Calculated properties

- iron cluster containing 6 atoms, supported on rhodium(111), lowest-energy structure found, unreacted with the surface: r2SCAN+rVV10 (remark: this method missed its lab check; the program warned about an electronic state; the slab's magnetism may be an artefact) binding energy of one atom to the rest of the adsorbed cluster, relative to an isolated adatom (positive if bound) 0.44 eV
- a 5-atom Ru cluster on α-cristobalite SiO2(101) with 4.9 NH2 per nm², lowest form found, unreacted with the surface: r2SCAN+rVV10 (remark: this method missed its lab check; may include a change of the surface itself; an atom lies within the surface; includes a change of depth between the clusters; rests on an intact structure that is metastable against reacting with the surface; the program warned about an electronic state; the surface is metastable, as it has a lower form) binding energy of one atom to the rest of the adsorbed cluster, relative to an isolated adatom (positive if bound) 3.17 eV